Calculated properties

According to PBE, MgCdZn2S3Te in Pmm2 (3 + 3 superlattice) has a mean separation ⟨d⟩ between magnesium and its 4 closest neighbors of 2.519 Å.